compound, functional, remark, reaction enthalpy at 298 K [kJ/mol]
the gas-phase ligand exchange ZrCl4 + SiH(CH3)3 → ZrHCl3 + SiCl(CH3)3, PW6B95-D3(BJ)//ωB97X-D3(BJ), not checked against measurements, 87.5